First-principles data

Q: What does rev-vdW-DF2 give for a neutral W antisite on the Se site (site 2 of 2) in NbW3S4Se4 (P-6m2, hexagonal) (36-atom host supercell, chemical potentials taken from the elemental phases)?
A: The E_form is 4.51 eV.

Q: What does DFT-LDA give for neutral interstitial N in Y9Al3N2 (P-3m1, trigonal) (28-atom host supercell, chemical potentials taken from the elemental phases) (remark: doubtful: it includes the strain energy of another functional's geometry)?
A: The E_form is -5.16 eV.

Q: What does r2SCAN+D3(BJ)-ATM give for neutral interstitial Na in NaN3 (R-3m, rhombohedral) (32-site supercell, μ_N at the N-rich limit) (remark: doubtful: it includes the strain energy of another functional's geometry)?
A: The E_form is 2.31 eV.

Q: What does GGA-PBEsol give for neutral interstitial Ba in Ba2S (P4/nmm, tetragonal) (24-site supercell, μ_S at the S-rich limit)?
A: The E_form is 3.67 eV.